Calculated properties

methyl-terminated amorphous SiO<sub>2</sub> with residual OH (2.8 Si-CH<sub>3</sub> and 1.4 OH per nm²), a model of SiOCH, full inhibitor layer of 1,2,4-triazole (bound by triazole + OH* → C2H2N3* + H2O), 1.45 nm² supercell, coverage of 0.7 molecules/nm² | r2SCAN+rVV10 (remark: another form might fill its gaps; one patch of a glass that a learned potential made; the slab may have a lower form; this layer may not form) | HOMO level of the slab relative to vacuum -7.13 eV | conduction-band edge of the slab with respect to the vacuum level -1.61 eV
the aqueous cleavage of the Si-Si bond of Si(OH)3-SiH3 (a cluster model of silicon) by water (helped by HF), 3 further explicit waters, etchant at 1 mol/L, associative path | LC-ωPBE-D3(BJ)/SMD//B3LYP-D4 (remark: this method missed its lab check) | Δ‡G at 25 °C (greatest increase from the reactants or any preceding local minimum) 120.0 kJ/mol | log10 of the per-bond transition state theory rate in s⁻¹ at 25 °C in 1 M etchant -8.2
clean α-Al<sub>2</sub>O<sub>3</sub>(0001), surface Al atom (bonded to 3 O, and to I of the adsorbate; 0.4 Å above the adsorbate-free surface's top heavy atom; one of 3 alike) beside reacted TiI4 (split into I3Ti (on Al and O) and I (on Al)), adsorbed at a surface density of 0.73 × 10¹⁴ per cm² | r2SCAN on r2SCAN+rVV10 geometries (remark: other products may be lower) | Al Bader charge (ground state) 2.44 e | net Bader charge of the core-ionized aluminum atom, core-hole charge included 2.69 e
Cu (Fm-3m), In solute atom at the (111) surface, unreconstructed stepped (332) surface, 11.7 Å wide terraces, close-packed B steps with triangular microfacets, one step-edge Cu replaced by In every 7.6 Å along the edge | PBEsol | z − z(unrelaxed step edge) 0.26 Å | lateral distance from the unrelaxed step edge (positive towards the lower terrace) 0.15 Å | minimum In-Cu distance 2.60 Å
amorphous indium zinc oxide with an atomic In:Zn ratio of 1:1, O atom (bonded to 1 In and 3 Zn; 3.22 Å from the defect) at interstitial H (charge -1; as H on metal; nearest metals Zn at 1.7 Å, Zn at 1.8 Å, In at 2.8 Å, Zn at 2.9 Å and Zn at 3.1 Å) | LAK on r2SCAN geometries (remark: such values missed their lab check; a learned potential made the glass; usually not the lowest form at this charge) | C_Q(¹⁷O) -2.66 MHz
SiO<sub>2</sub>/strained-Si<sub>0.75</sub>Ge<sub>0.25</sub>(110) (in-plane lattice constant of Si), Si atom (bonded to 4 Si at 2.38 to 2.54 Å; 1.4 Å from the defect's centre; 0.3 Å into the Si0.75Ge0.25 from the interface) at an O vacancy (charge 0; 0.9 Å into the amorphous SiO2 from the interface) in a stack | r2SCAN ΔSCF on HSE06 geometries (remark: atoms' shifts narrowly missed their lab check; one small model of the interface; the frozen core made Si's shifts 12% too large in test molecules) | E<sub>B</sub>(Si 2p) − ⟨E<sub>B</sub>⟩(Si 2p inside defect-free Si<sub>0.75</sub>Ge<sub>0.25</sub>) 0.35 eV
C at the (10-11)[1-210] symmetric tilt grain boundary in hcp Ru, most stable interstitial site, one solute atom per 0.66 nm² | r²SCAN (remark: this method missed its lab check) | solute segregation energy, referenced to an interstitial site in bulk Ru (negative values favour segregation) -0.45 eV
[Cu(H<sub>2</sub>O)<sub>6</sub>]²⁺ + CHN<sub>4</sub>⁻ = [Cu(CHN<sub>4</sub>)(H<sub>2</sub>O)<sub>4</sub>]⁺ + 2 H<sub>2</sub>O (aqueous), ligand, in any protonation state: tetrazolate | PBE0-D3(BJ)/SMD//B3LYP-D4 with 12 explicit outer waters (remark: the same calculation in ωB97M-V/SMD missed its lab check; the method's mean absolute error on like measurements is 2.2 log units) | log10 of the stability constant at 25 °C 6.6
the Σ9 (111)/(-1-15)[1-10] asymmetric tilt grain boundary in diamond-cubic Ge | PBEsol (remark: not checked against measurements) | grain boundary energy 0.474 J/m2
RhGa<sub>3</sub> (Cmcm), DFT-r2SCAN optimised structure, a<sub>0</sub> < c<sub>0</sub> < b<sub>0</sub> | r2SCAN + SOC + Boltzmann transport with a constant mean free path (remark: the same calculation in r2SCAN missed its lab check) | weak-field ordinary Hall coefficient at 295 K with the magnetic field along the a axis 4.01 ×10⁻¹⁰ m³/C | weak-field ordinary Hall coefficient at 295 K with the magnetic field along the b axis 1.17 ×10⁻¹⁰ m³/C | low-field ordinary R<sub>H</sub> (295 K, H ∥ c) 1.56 ×10⁻¹⁰ m³/C | 295 K ordinary Hall coeff. (low field, avg. over directions, − for electrons, + for holes) 2.25 ×10⁻¹⁰ m³/C
the aqueous cleavage of the Si-C bond of SiF3-CH3 (a cluster model of a low-k organosilicate) by HF2⁻, 1 further explicit water, etchant at 1 mol/L, an alternative to the lowest path found, associative path | DLPNO-CCSD(T)/CBS//B3LYP-D4 plus ωB97M-V/SMD solvation (remark: this method missed its lab check; with so few waters the separated reactants lie too high, so the etchant seems too reactive) | Δ‡G at 25 °C (greatest increase from the reactants or any preceding local minimum) 137.5 kJ/mol
dissociation of adsorbed WO<sub>2</sub> into adsorbed WO and O on W(110) | rev-vdW-DF2 (remark: this method missed its lab check) | forward activation barrier from the adsorbed reactant 0.91 eV | transition-state energy relative to the gas-phase reactant -5.51 eV
W on Ga's site near the interface of amorphous SiO<sub>2</sub> on amorphous InGaZnO<sub>4</sub> (model 2), within non-crystalline InGaZnO<sub>4</sub>, 4.0 Å from interface no. 1 | TASK (remark: one site in one model; shallow levels aren't counted; includes a wider rearrangement of the stack) | stable charge state across the a-InGaZnO<sub>4</sub> band gap 3 e
Si2N2O (Cmc21), P on Si's site, charge -2, spin 1/2, about C1 symmetry, nucleus: Si with 3 N at 1.63 to 1.78 Å and 1 O at 1.66 Å, 3.94 Å from the atom with the most spin | HSE06 (remark: this charge is never the stable one; the isotropic part lacks core polarization) | smallest-magnitude principal value of the ²⁹Si hyperfine tensor -4.17 MHz | median-magnitude eigenvalue of A(²⁹Si) -4.75 MHz | ²⁹Si principal hyperfine coupling constant of largest magnitude -8.65 MHz
amorphous gallium zinc oxide with an atomic Ga:Zn ratio of 2:1, O atom (neighbours Ga at 1.86 Å (which has 4 O), Ga at 1.88 Å (4 O), Ga at 2.01 Å (4 O); 2.49 Å from the defect) at an O vacancy (charge +1; the missing O was bonded to 3 Ga; nearest metals Ga at 1.8 Å, Ga at 1.9 Å, Ga at 2.7 Å, Ga at 3.4 Å and Zn at 3.4 Å) | r²SCAN (remark: not checked against measurements; a learned potential made the glass; this form is never the stable one in HSE06) | isotropic component of the ¹⁷O hyperfine tensor -66.9 MHz | ¹⁷O HFC tensor principal value of least magnitude -60.6 MHz | intermediate-magnitude ¹⁷O A-tensor principal component -60.7 MHz | ¹⁷O hyperfine principal value (largest in magnitude) -79.3 MHz
gas-phase ion-pair formation e⁻ + GeMe3(tBu) → GeMe2(tBu)⁺ + CH3⁻ + e⁻ | ωB97M-V//ωB97X-D3(BJ) (remark: not checked against measurements) | reaction threshold energy from thermochemistry at 0 K 9.48 eV
wurtzite CdSe (P63mc), interstitial Zn | HSE06 + a hydrogenic model with r2SCAN's band mass (remark: a lower state may be missing; the guest may have taken a host atom's site; spin-orbit coupling matters here, and is left out; this method missed its lab check) | E(+/2+) - E<sub>VBM</sub> 1.52 eV | E<sub>CBM</sub> - E(+/2+) 0.07 eV
beta-Si<sub>3</sub>N<sub>4</sub> (P6<sub>3</sub>/m), Sb replacing N (Sb<sub>N</sub>), on N bonded to 3 Si at 1.74 Å on average, magnetization 1 μB per cell at charge +1 and 0 μB per cell at charge 0 | HISS (remark: it has rearranged away from the named sites; one charge is never the lowest (negative U); from an extrapolated curve; such barriers missed their lab check, and real ones can be far lower) | classical hole capture barrier at charge 0 from the configuration coordinate diagram 0.36 eV
bilayer-stepped 4H-SiC(0001), otherwise H-saturated, reaction SiH3* → SiH2* + H* (decomposition of an adsorbed fragment; the group's H moves to a surface C atom that is two bonds from its site) at two neighbouring atoms of a step's edge (C-SiH3 and bare C), lateral cell area of 2.62 nm² | r2SCAN+rVV10 (remark: this method missed its lab check on barriers) | activation energy 0.71 eV | reverse activation energy 1.46 eV
low-density a-InGaZnO<sub>4</sub> model with ρ = 5.53 g·cm⁻³, O atom (bonded to 1 In, 2 Ga and 1 Zn; 3.46 Å from the defect) at interstitial H (charge -1; as H on metal; nearest metals In at 1.7 Å, Ga at 2.9 Å, In at 2.9 Å, Ga at 3.4 Å and Ga at 3.5 Å) | r²SCAN (remark: not checked against measurements; a learned potential made the glass; usually not the lowest form at this charge; includes a lasting rearrangement of the glass; without the cell's charged background, about 0.2 eV higher per unit of positive charge; with the core hole its sign may differ) | O 1s BE shift (initial state only) vs. mean O BE of the defect-free film 0.71 eV | ΔE<sub>B</sub>(O 1s, initial state) with respect to the same site in the defect-free cell 0.04 eV
the gas-phase dissociation Ga(NCO) → Ga + NCO | CCSD(T)//ωB97X-D3(BJ) (remark: not checked against measurements) | ΔE<sub>diss</sub>(0 K) 4.65 eV
single GeS sheet adopting the SnS crystal structure, structure relaxed starting from a polar configuration | HSE06 on r2SCAN+rVV10 geometries (remark: not checked against measurements) | 2D in-plane polarization P<sub>in</sub> 545 pC/m | mean effective charge of a metal cation over its polar off-centre shift 4.0 e
CH<sub>3</sub>CN on Co/Si-terminated CoSi(100) | detailed balance with unit sticking on r2SCAN+rVV10//rev-vdW-DF2 (remark: the same calculation in rev-vdW-DF2 missed its lab check on binding energies; the slab's lower magnetic state isn't used) | log10 k<sub>des</sub> (s⁻¹) at 200 °C 0.9 | log10 k<sub>des</sub> (s⁻¹) at 300 °C 3.6 | log10 k<sub>des</sub> (s⁻¹) at 400 °C 5.5
m-HfO<sub>2</sub>(-111) fluorinated to 18.3 F per nm², ligand transfer F* + HCl → Cl* + HF, which hands Cl to a top Hf atom (originally bonded to 5 F and 3 O), A = 1.31 nm² per surface cell | RPBE//r2SCAN+rVV10 (remark: r2SCAN+rVV10 missed its lab check on barriers; a higher saddle may lie on the way; no saddle was found; the ligand ends on another atom; the starting site has a lower form; the surface is metastable, as it has a lower form) | effective activation energy E<sub>a</sub>,eff (largest uphill climb from any state to a later one, desorption included) 0.64 eV
gaseous MoCl4(PMe3)2 | ωB97M-V//PBE0-D3(BJ) | E(BS singlet) − E(triplet) 39.9 kJ/mol
gas-phase dissociative electron attachment e⁻ + SiCl2(NEtMe) → SiCl(NEtMe) + Cl⁻ | B2GP-PLYP-D3(BJ)//ωB97X-D3(BJ) (remark: not checked against measurements) | reaction threshold energy from thermochemistry at 0 K -0.83 eV
the aqueous oxidation of the Si-H bond of Si-H on the dimer of a nine-atom cage cut from Si(100) and capped with H (a cluster model of silicon) by peracetic acid, 3 further explicit waters, etchant at 1 mol/L, one-step oxidation | LC-ωPBE-D3(BJ)/SMD//B3LYP-D4 (remark: this method missed its lab check; B3LYP-D4 and ωB97M-V disagree, so the saddle may be misplaced) | Δ‡G at 25 °C (greatest increase from the reactants or any preceding local minimum) 159.6 kJ/mol | log10 of the per-bond transition state theory rate in s⁻¹ at 25 °C in 1 M etchant -15.2
P–Ti pair (neutral atoms, isolated), lowest-energy state found, with respect to the isolated atoms | scalar-relativistic Hartree-Fock (remark: not checked against measurements) | E<sub>int</sub> at R = 0.45 Å 987.1 eV | E<sub>int</sub> at R = 0.5 Å 739.7 eV | E<sub>int</sub> at R = 0.6 Å 447.4 eV | E<sub>int</sub> at R = 0.7 Å 289.6 eV | E<sub>int</sub> at R = 0.8 Å 188.4 eV | E<sub>int</sub> at R = 0.9 Å 119.6 eV
cyclo-C(CH<sub>2</sub>CH<sub>3</sub>)CH<sub>2</sub>CH<sub>2</sub>CH<sub>2</sub>CH adsorbed on Co(0001) | rev-vdW-DF2 | zero-point energy change on adsorption (ΔZPE) -0.08 eV | Bader net charge Q<sub>ads</sub> -0.36 e | work function shift on adsorption at 1 adsorbate per 0.85 nm² -1.27 eV | ω<sub>max</sub> of the adsorbate (harmonic) 3008 cm-1
InAs (F-43m), Fe on In's site at the antiphase boundary on (110), after sliding sideways from the ideal structure, charge 0 | PBEsol on r2SCAN geometries (remark: not checked against measurements; the reference site may not be converged) | segregation energy at the site closest to the fault plane (negative = bound) 0.107 eV | minimum segregation energy among sites near the fault, negative if attractive -0.029 eV
rutile SnO<sub>2</sub>, Mg replacing Sn (Mg<sub>Sn</sub>), charge -1, spin 1/2, about Cs symmetry, nucleus: O with 2 Sn at 2.01 to 2.02 Å and 1 Mg at 2.08 Å, 2.92 Å from the atom with the most spin, mean of 2 alike | HSE06 | local p-channel spin population (PAW-sphere projection) 0.019 electrons
clean (100) surface of silicon with p(2×2) ordering of buckled dimers, surface Si atom (bonded to 3 Si, and to F of the adsorbate; 0.6 Å below the adsorbate-free surface's top heavy atom) beside intact adsorbed CH3F, adsorbed at a surface density of 0.85 × 10¹⁴ per cm² | HSE06 ΔSCF on r2SCAN+rVV10 geometries | Si 2p3/2 core-level binding energy (CLBE, from the surface's pre-adsorption vacuum level, aligned to one measured peak) 105.33 eV | Si 2p3/2 core-level shift with respect to the substrate line 1.03 eV